Task: estimate the PBEsol result for TlCl (space group Cmcm) (+0.5% biaxial strain in the (100) plane).
Answer: distance from thallium to the furthest atom in its first coordination sphere 3.669 Å and perpendicular strain ε_⊥ along the (100) normal -0.533 %

Q: What does PBE give for Tl₃AsSe₂S (space group Cm) (-1.6% [001] uniaxial strain)?
A: The distance from thallium to the furthest atom in its first coordination sphere is 3.548 Å and the mean ε_trans is 0.544 %.

Task: estimate the r2SCAN result for Tl₃AsSe₃ (space group R3m) (under an applied pressure of 2 GPa) (remark: doubtful).
Answer: distance from thallium to the furthest atom in its first coordination sphere 3.947 Å

Task: estimate the PBEsol result for TlCu2TaS4 (space group Ama2) (-2.4% biaxial strain in the (001) plane).
Answer: distance from thallium to the furthest atom in its first coordination sphere 3.165 Å and perpendicular strain ε_⊥ along the (001) normal 0.658 %